Computed values

DD-PBE0 on HSE06 geometries predicts that the Al–P complex (Al_Si–P_Si) in zircon (ZrSiO₄) (charge +1, spin 1/2, about Cs symmetry, nucleus: P with 4 O at 1.54 Å, part of the defect, 5.24 Å from the atom with the most spin) (remark: the isotropic part lacks core polarization) has a ³¹P Fermi contact hyperfine constant of -0.05 MHz and an anisotropic part of the ³¹P hyperfine tensor, (A∥ − a_iso)/2 of 0.21 MHz.